First-principles data

At the r²SCAN+U level, La15Cu16GaO48 (space group Cm) shows a bulk modulus B_0 of 160 GPa.
According to r2SCAN, PPt8Te7 (space group R3m) has a bulk modulus B_0 of 49 GPa.
At the r2SCAN level, AgHgO4V (space group Imma) shows a bulk modulus B_0 of 60 GPa.
According to r2SCAN, CuKS4Sc2 (space group Cmcm) has a bulk modulus B_0 of 65 GPa.
At the r2SCAN level, L12 hafnium trialuminide shows a bulk modulus B_0 of 113 GPa.
According to r2SCAN, Cu3Ga2Ge5Ni8Zn (space group Pm) has a bulk modulus B_0 of 154 GPa.
At the r²SCAN+rVV10 level, AgMoS4Ta (space group Pmma) shows a bulk modulus B_0 of 50 GPa.
According to r2SCAN, Rb2ThTi2O7 (space group I4/mmm) has a bulk modulus B_0 of 87 GPa.
At the r2SCAN level, NdPaO4 (space group I41/amd) shows a bulk modulus B_0 of 203 GPa.
At the r²SCAN+rVV10 level, AgGaSTe (space group Cc) shows a bulk modulus B_0 of 58 GPa.
At the r2SCAN level, Au2HfMgO4 (space group P2/c) shows a bulk modulus B_0 of 135 GPa.
At the r²SCAN+rVV10 level, NaLiLa7Co4Zn4B4 (space group I4mm) shows a bulk modulus B_0 of 45 GPa.
At the r²SCAN+rVV10 level, Bi6S12SbY (space group P2_1/m) shows a bulk modulus B_0 of 39 GPa.
According to r2SCAN, C3Ga2V4 (space group P6_3/mmc) has a bulk modulus B_0 of 205 GPa.
According to r²SCAN+rVV10, Cd2MgTe4Zn (space group I-4) has a bulk modulus B_0 of 44 GPa.
According to r2SCAN, BLaPt4 (space group P6/mmm) has a bulk modulus B_0 of 191 GPa.